Simulation summary

DFT (r2SCAN) predicts that a Zn atom (bonded to 4 O; 2.98 Å from the defect) at an O vacancy holding two H (charge +2; as one H on metal and a hydroxyl; the missing O was bonded to 2 In and 1 Zn; nearest metals In at 2.0 Å, Zn at 2.5 Å, Zn at 2.8 Å, Zn at 3.7 Å and Ga at 4.0 Å) in amorphous InGaZnO₄ with a low mass density of 4.75 g cm⁻³ (remark: not checked against measurements; a learned potential made the glass; includes a lasting rearrangement of the glass; without the cell's charged background, about 0.2 eV higher per unit of positive charge; with the core hole its sign may differ) has a Zn 1s binding energy shift without final-state effects, relative to the Zn average in the defect-free film of -0.28 eV and a defect-induced initial-state shift in the Zn 1s binding energy of the same atom of 0.25 eV.